Task: estimate the rigid-ion Morse (force field) result for cubic calcium metasilicate perovskite (Pm$\bar{3}$m, no. 221) (uniaxial strain ∥ [001]: +2%, transverse dimensions constant) (remark: without LO-TO splitting).
Answer: highest zone-center phonon frequency 813 cm⁻¹

Q: What does rVV10 give for In4SSe3Te2 (R3m) (remark: without LO-TO splitting)?
A: The highest zone-center phonon frequency is 221 cm⁻¹.

Q: What does GGA-PBEsol give for tetragonal Sr$_{4}$PbTe$_{5}$ (I4/m, no. 87) (remark: without LO-TO splitting)?
A: The highest zone-center phonon frequency is 130 cm⁻¹.

Q: What does GGA-PBEsol give for monoclinic Hf$_{2}$ZrS$_{6}$ (Cm, no. 8) (+2% axial strain in the [100] direction) (remark: without LO-TO splitting)?
A: The highest zone-center phonon frequency is 397 cm⁻¹.

Q: What does GGA-PBEsol give for tetragonal cobalt distannide (I4/mcm, no. 140) (-3% axial strain in the [110] direction) (remark: without LO-TO splitting)?
A: The highest zone-center phonon frequency is 235 cm⁻¹.

Q: What does r²SCAN give for YAlO2S (P4mm) (on the lattice of BiAlO2S) (remark: without LO-TO splitting)?
A: The highest zone-center phonon frequency is 578 cm⁻¹.

Q: What does GGA-PBEsol give for orthorhombic B$_{5}$N$_{4}$Sb (Imm2, no. 44) (in the B$_{5}$N$_{4}$As lattice) (remark: without LO-TO splitting)?
A: The highest zone-center phonon frequency is 1145 cm⁻¹.

Task: estimate the HSEsol result for monoclinic SrLaO$_{4}$ (Cm, no. 8) ((100) in-plane biaxial strain of +2.25%) (remark: without LO-TO splitting).
Answer: highest zone-center phonon frequency 1203 cm⁻¹

Task: estimate the r²SCAN result for rhombohedral InGaY$_{2}$N$_{4}$ (R3m, no. 160) (remark: without LO-TO splitting).
Answer: highest zone-center phonon frequency 662 cm⁻¹

Task: estimate the HSE12s result for tetragonal SrMgTaPt$_{2}$ (I$\bar{4}$m2, no. 119) (remark: without LO-TO splitting).
Answer: highest zone-center phonon frequency 304 cm⁻¹

Q: What does BEEF-vdW give for HfSe (P-6m2) (remark: without LO-TO splitting)?
A: The highest zone-center phonon frequency is 208 cm⁻¹.

Q: What does HISS give for rhombohedral Pt$_{3}$S$_{2}$ (R32, no. 155) (remark: without LO-TO splitting)?
A: The highest zone-center phonon frequency is 313 cm⁻¹.

Q: What does GGA-PBEsol give for monoclinic scandium(III) telluride (C2/c, no. 15) (remark: without LO-TO splitting)?
A: The highest zone-center phonon frequency is 253 cm⁻¹.

Task: estimate the PET-OMAD-S (machine-learned potential) result for Ti3Pt (Pm-3n) (-2% biaxial strain in the (111) plane) (remark: without LO-TO splitting).
Answer: highest zone-center phonon frequency 318 cm⁻¹

Q: What does SG4 give for trigonal YScInN$_{3}$ (P3m1, no. 156) (remark: without LO-TO splitting)?
A: The highest zone-center phonon frequency is 586 cm⁻¹.

Task: estimate the r²SCAN result for orthorhombic GeSi$_{9}$C$_{2}$ (Pmm2, no. 25) (+2.4% axial strain in the [100] direction) (remark: without LO-TO splitting).
Answer: highest zone-center phonon frequency 619 cm⁻¹

Task: estimate the GGA-PBEsol result for orthorhombic indium(III) phosphate (Cmmm, no. 65) (under +3.6% shear between [010] and [100]) (remark: without LO-TO splitting).
Answer: highest zone-center phonon frequency 844 cm⁻¹

Q: What does HISS give for tetragonal AgHf$_{2}$Ti (P4/mmm, no. 123) (remark: without LO-TO splitting)?
A: The highest zone-center phonon frequency is 244 cm⁻¹.

Q: What does EAM (force field) give for Ni2Au (I4/mmm) (remark: without LO-TO splitting)?
A: The highest zone-center phonon frequency is 227 cm⁻¹.

Q: What does SG4 give for tetragonal TiNb$_{3}$ (P4/mmm, no. 123) (remark: without LO-TO splitting)?
A: The highest zone-center phonon frequency is 229 cm⁻¹.

Task: estimate the PET-OMAD-S (machine-learned potential) result for antiperovskite Sr3PbO (Pm-3m) (-2% biaxial strain in the (110) plane) (remark: without LO-TO splitting).
Answer: highest zone-center phonon frequency 276 cm⁻¹

Task: estimate the r²SCAN result for Ca2LaNbO6 (R3) (+2% biaxial strain in the (0001) plane) (remark: without LO-TO splitting).
Answer: highest zone-center phonon frequency 710 cm⁻¹

Task: estimate the r²SCAN result for CoPdCu2N (P4/mmm) (-1.5% biaxial strain in the (001) plane) (remark: without LO-TO splitting).
Answer: highest zone-center phonon frequency 613 cm⁻¹

Task: estimate the GGA-PBEsol result for monoclinic Ba$_{2}$SrPbSe$_{4}$ (P2/m, no. 10) ((001) in-plane biaxial strain of +1.5%) (remark: without LO-TO splitting).
Answer: highest zone-center phonon frequency 140 cm⁻¹